formula  space group  case  theory  theoretical Eg [eV]  lab value
monoclinic BaAs3(110)  #14  9.9 Å thick  TASK  0.00  -
rhombohedral CuK4P2  #166  -  r²SCAN  0.00  -
ZrB2  -  (10-11) film, about 13 Å thick, with Ta for the outermost Zr  GGA-PBEsol  0.00  -
hexagonal Au3Pt(11-20)  #187  5.6 Å thick  GGA-PBEsol  0.00  -
Ni3Te2Se4  C2/m  (010) surface, 3.7 Å film  r2SCAN+rVV10  0.00  -
AlGa3Se2S2Te2  P1  -  HSE12  3.03  -
Al3PAs2  C2  (100) surface, 5.9 Å film  r²SCAN  0.57  -
WRuCu2Al6  Amm2  (010) surface, 6.4 Å film  r2SCAN+SOC  0.00  -
orthorhombic ordered Cd0.75Hg0.25S  #38  -  HSE12  1.91  -
tetragonal Cu3Ge(100)  #139  7.3 Å thick  r2SCAN+SOC  0.00  -
hexagonal NaGeP(10-10)  #186  12.5 Å thick  r²SCAN  0.15  -
orthorhombic V2Co4Si3Ge  #38  -  HISS  0.00  -
cubic AlAu2  #225  -  rev-vdW-DF2  0.00  AlAu2 (phase not stated): band gap = 0 eV (metallic, no gap)
trigonal Mn2CdBr6  #162  isolated sheet, layer count 1  HISS  4.95  -
triclinic VSe2N3Cl2  #2  -  r²SCAN  0.79  -
PdBaAs  -  (11-20) slab, ~9 Å thick  PBEsol+DMFT  0.00  -